Simulation summary

SOGGA predicts that an iodine-for-tellurium substitution (site 2 of 3) in 1T'-TaTe2 [C2/m, no. 12] (1 in every 18 substituted) (remark: doubtful: the cells may differ in a second way, such as a distortion that only some of them made, so their differences needn't come from the stated change) has a DOS within ~0.4 eV of EF of 0.388 states/eV per atom.
DFT (LDA) predicts that an antimony-for-gold substitution in A15 V3Au (x_Sb = 25%) has a DOS within ~0.4 eV of EF of 1.226 states/eV per atom.
hybrid DFT (HSE06) predicts that Ca3Pt2Ga9 [C2/m] has a DOS within ~0.4 eV of EF of 0.257 states/eV per atom.
GAM predicts that zircon-type YCrO4 has a DOS within ~0.4 eV of EF of 0.408 states/eV per atom, a near-EF spin polarization of 99.21 % and a largest atomic spin magnetic moment of 1.069 μB.
DFT-PBEsol predicts that a neutral silicon vacancy (site 4 of 5) in Zr2Ti6Si7Ge [Cm, no. 8] (cell size N_atoms = 32) has a DOS within ~0.4 eV of EF of 0.519 states/eV per atom.
SCAN+rVV10 gives Sc2TiSnN [P4/mmm, no. 123] a DOS within ~0.4 eV of EF of 0.784 states/eV per atom.
DFT-PBEsol predicts that BaMgAu2Cd [C2, no. 5] has a DOS within ~0.4 eV of EF of 0.483 states/eV per atom.
hybrid DFT (HSE06) gives a tin-for-indium substitution in Mg6In2N [P4/mmm, no. 123] (1 in every 8 substituted) a DOS within ~0.4 eV of EF of 0.271 states/eV per atom.
hybrid DFT (HSE06) gives a neutral Sc interstitial in Sc5Sb4Bi [Immm] (30-atom cell) a DOS within ~0.4 eV of EF of 0.323 states/eV per atom.
DFT (r2SCAN) gives RhPtPd6 [P4/mmm, no. 123] a DOS within ~0.4 eV of EF of 1.604 states/eV per atom.
optB88-vdW gives Pd5Sn [C2/m, no. 12] a DOS within ~0.4 eV of EF of 0.780 states/eV per atom.
DFT-PBEsol gives a neutral P-on-S antisite in Zr4P3S [R-3m] (32-atom cell) a DOS within ~0.4 eV of EF of 0.447 states/eV per atom.